Calculated properties

r2SCAN gives trigonal Be4CdZn3Se8 (P3m1) a cell volume per atom of 20.6 Å³/atom.
PET-OMat-S (machine-learned potential) predicts that orthorhombic Cr2InB2 (Cmmm) has a Debye characteristic temperature from elastic data of 506.0 K.
HSE06 gives tetragonal RuNi2AgAl4 (P4/mmm) a calculated band gap Eg of 0.00 eV.
r2SCAN predicts that monoclinic CsCuAlF6 (C2) (lattice parameters set to CsAgAlF6 values) has a maximum atom-resolved spin moment of 0.786 Bohr magnetons.
PBEsol predicts that Zr5Ni3 (P4/mmm) has a calculated band gap Eg of 0.00 eV.
rVV10 predicts that triclinic AsSe2S3F (P1) (remark: doubtful: the cell and its end members may not have kept one structure) has an excess enthalpy over a mechanical mixture of P1 AsS5F and P1 AsSe5F of 14.89 meV per atom.
r2SCAN predicts that monoclinic Y6Ge3Se2S (C2/m) has a lattice parameter a of 7.115 Å, a b lattice parameter of 12.32 Å, a c of 7.147 Å, a calculated density of 5.289 g/cm³, a nearest-neighbor distance averaged over all atoms of 2.879 Å and an angle β between the conventional lattice vectors a and c of 109.4 deg.
HSEsol predicts that cubic HfVW2 (F-43m) has a DOS near EF (about ±0.2 eV) of 0.975 states/eV per atom and a mean carrier speed at the Fermi energy of 5.773 10⁵ m/s.
SevenNet-0 (machine-learned potential) predicts that tetragonal LiFeBr4 (I-4) has a cell volume per atom of 35.3 Å³/atom.
HISS+SOC predicts that tetragonal ScSbSe (P4/nmm) (+4.5% uniaxial deformation along [001]) has a calculated band gap Eg of 0.00 eV.
HSE06 gives rhombohedral Sr2CuZn (R3m) a cell volume per atom of 33.9 Å³/atom.
r2SCAN gives BaSrCdBr6 (Imm2) a lowest zone-center optical phonon frequency (negative if imaginary) of -58.87 cm^-1, a ⟨ε∞⟩ of 3.534 and a polarization-averaged long-wavelength refractive index of 1.880.